DFT results

Within BEEF-vdW, on RPBE's structures, the NbPd2(001) surface (#71) is found to have a ΔE_CO* (BEEF-vdW) of -1.40 eV.

the LaPt2Al2(103) surface (#139) was studied in BEEF-vdW, on RPBE's structures, where its ΔE_CO* (BEEF-vdW) equals -0.88 eV.

the Ti2MoCu(001) surface (#123) was studied in BEEF-vdW, on RPBE's structures, where its ΔE_CO* (BEEF-vdW) equals -2.92 eV.

the Sr2Rh3P3(001) surface (#71) was studied in BEEF-vdW, on RPBE's structures, where its ΔE_CO* (BEEF-vdW) equals -1.34 eV.

Within BEEF-vdW, on RPBE's structures, the (100) surface of rock-salt ZrN (Fm-3m) (slab: large) is found to have a ΔE_CO* (BEEF-vdW) of -0.83 eV.

The (110) surface of Zr4BN2 (P4122) (slab: large) was studied in BEEF-vdW, on RPBE's structures, where its ΔE_CO* (BEEF-vdW) equals -3.60 eV.

the Pt3Al(111) surface (#221) was studied in BEEF-vdW, on RPBE's structures, where its ΔE_CO* (BEEF-vdW) equals -1.61 eV.

Within BEEF-vdW, on RPBE's structures, the YTiPt6(112) surface (#123) is found to have a ΔE_CO* (BEEF-vdW) of -1.62 eV.

Within BEEF-vdW, on RPBE's structures, the Mg2Rh3P3(001) surface (#71) is found to have a ΔE_CO* (BEEF-vdW) of -0.76 eV.

Within BEEF-vdW, on RPBE's structures, the W6Mo(21-31) surface (#148) is found to have a ΔE_CO* (BEEF-vdW) of -1.67 eV.

the Y4Pt3Ga(001) surface (#25) was studied in BEEF-vdW, on RPBE's structures, where its ΔE_CO* (BEEF-vdW) equals -0.91 eV.

Within BEEF-vdW, on RPBE's structures, the Ti2Zn2Al(111) surface (#65) is found to have a ΔE_CO* (BEEF-vdW) of -1.97 eV.

Within BEEF-vdW, on RPBE's structures, the ThAg8Al4(110) surface (#139) is found to have a ΔE_CO* (BEEF-vdW) of -0.65 eV.

the Pt7Ge(111) surface (#225) was studied in BEEF-vdW, on RPBE's structures, where its ΔE_CO* (BEEF-vdW) equals -1.44 eV.

the Mo2RuB2(221) surface (#58) was studied in BEEF-vdW, on RPBE's structures, where its ΔE_CO* (BEEF-vdW) equals -1.83 eV.

the hexagonal NbB2(0001) surface (slab: large) was studied in BEEF-vdW, on RPBE's structures, where its ΔE_CO* (BEEF-vdW) equals -2.22 eV.